Crystal  System  Method  Remark  EB(Ru 3d5/2) − EB(substrate Ru 3d5/2) [eV]  Ru 3d5/2 initial-state shift vs. the substrate line [eV]  ΔBE_final(Ru 3d5/2) vs. substrate peak [eV]
pristine RuAl(110)  surface Ru atom (bonded to 6 Al and 4 Ru, and to F of the adsorbate; level with the adsorbate-free surface's top heavy atom) beside intact adsorbed TiF4, areal coverage of 1.00 per square nanometer  r2SCAN ΔSCF on r2SCAN+rVV10 geometries  its lab check passed, but had no case like this  0.03  0.16  -0.13